Calculated properties

the aqueous cleavage of the Si-N bond of Si(NHSiH3)2F-NHSiH3 (a cluster model of silicon nitride) by NH2O⁻, 3 further explicit waters, etchant at 1 mol/L, associative path / ωB97M-V/SMD//B3LYP-D4 (remark: this method missed its lab check; ωB97M-V's Si-N barriers are far below those from measured etch rates) / gas-phase electronic part of the Gibbs energy barrier at 25 °C 102.4 kJ/mol / continuum solvation part of the Gibbs energy barrier at 25 °C -28.5 kJ/mol / zero-point part of the Gibbs energy barrier at 25 °C -8.7 kJ/mol / thermal enthalpy part of the Gibbs energy barrier at 25 °C 0.7 kJ/mol / entropic (-TΔS) part of the Gibbs energy barrier at 25 °C -6.2 kJ/mol
compacted amorphous SiO2, one Ar atom, closest guest–host pair Ar···O at 2.53 Å, in one cell's bottleneck, bounded by a ring of 10 Si plus 10 O and centred 1.99 Å from the nearest atom of the glass without the guest / r2SCAN on r2SCAN+rVV10 geometries (remark: not checked against measurements; the glass is a bond-switching model) / barrier to permeation (highest point of the easiest path through the glass, relative to the free gas) 2.60 eV / barrier to diffusion (highest point of the easiest path through the glass, relative to the lowest site) 2.31 eV
gas-phase ion-pair formation e⁻ + SiMe2(NMe2)2 → SiMe(NMe2)2⁺ + CH3⁻ + e⁻ / r2SCAN-D4//ωB97X-D3(BJ) (remark: not checked against measurements) / thermochemical threshold energy at 0 K 8.93 eV
t-ZrO2:Ga (P42/nmc) with 6.25% Ga on the cation sublattice and 1.56% charge-compensating V_O on the O sublattice, zero external stress, random alloy modelled by one Zr30Ga2O63 SQS / r²SCAN (remark: not checked against measurements) / mean optical permittivity 5.00
thiospinel CuIr2S4 (Fd-3m), r2SCAN structure / LAK / mean Fermi velocity 2.49 ×10⁵ m/s
Al2O3(0001) (α phase, clean surface), ordered monolayer of the amine C6H7N (R-NH2 → RNH2*, R = phenyl), 2.56 molecules/nm², 1 per cell / optB88-vdW on rev-vdW-DF2 geometries (remark: not checked against measurements) / reaction energy per molecule (from the uncoated surface and the gas, negative if favourable) -2.02 eV
gaseous TiCl3(NH2)⁻, doublet, anion of: amidotrichlorotitanium / ωB97X-D3(BJ) / Hirshfeld charge on the Ti atom 0.28 e / Hirshfeld charge on each Cl atom -0.35 e / Hirshfeld charge on the amido ligand -0.22 e / Hirshfeld spin population on the Ti atom 0.90 / Hirshfeld spin population on each Cl atom 0.03 / Hirshfeld spin population on the amido ligand 0.02
amorphous Ga-Zn oxide (Ga:Zn = 1:2), Zn atom (bonded to 4 O; 3.71 Å from the defect) at interstitial H (charge -1; as a hydroxyl; nearest metals Ga at 2.3 Å, Ga at 2.5 Å, Ga at 2.6 Å, Zn at 3.1 Å and Zn at 3.1 Å) / r²SCAN (remark: not checked against measurements; a learned potential made the glass; metals trap two of the electrons, and in HSE06 such forms are almost never as stable as charge +1; without the cell's charged background, about 0.2 eV higher per unit of positive charge; with the core hole its sign may differ) / initial-state Zn 1s binding-energy shift (relative to its element's mean in the defect-free film) -0.01 eV / initial-state Zn 1s binding-energy shift (relative to the same atom without the defect) -0.12 eV
the gas-phase dissociation Mo(iPrCp)⁻ → Mo⁻ + iPrCp / ωB97M-V//ωB97X-D3(BJ) (remark: not checked against measurements) / dissociation energy at 0 K 2.64 eV
Sb cluster with 4 atoms on Ta(110), lowest-energy structure found, unreacted with the surface / RPBE (remark: the same calculation in r2SCAN+rVV10 missed its lab check; a much lower form may have been missed) / binding energy per atom against isolated adatoms (positive if bound) -0.03 eV / energy to detach one atom as an isolated adatom -0.06 eV / binding energy per atom against free atoms (positive if bound) 3.96 eV / energy to split into adsorbed clusters of 2 and 2 atoms -0.05 eV
amorphous HfO2 film surface with an areal OH density of 6.7/nm², bis(ethylcyclopentadienyl)ruthenium adsorbed on a full inhibitor layer of trimethoxy(propyl)silane (bound by Si(nPr)(OMe)3 + H* → SiC5H13O2* + CH4O; 2.5 per nm²), less one molecule per cell,, A = 1.19 nm² per cell / transition-state theory on r2SCAN+rVV10 (remark: not checked against measurements; one patch of a glass that a learned potential made; with estimated vibrations) / Arrhenius activation energy of molecular desorption (250 °C) 0.90 eV / log10 of the prefactor of molecular desorption in s⁻¹ (250 °C) 18.2 / log10 of the rate constant of molecular desorption in s⁻¹ (150 °C) 7.5 / log10 of the rate constant of molecular desorption in s⁻¹ (250 °C) 9.5 / log10 of the rate constant of molecular desorption in s⁻¹ (350 °C) 10.9
scission of surface-bound CHCCHCHC into surface-bound CCHCHC and CH on Ru(10-11) / rev-vdW-DF2 (remark: not checked against measurements) / reaction energy (each species adsorbed separately) -1.01 eV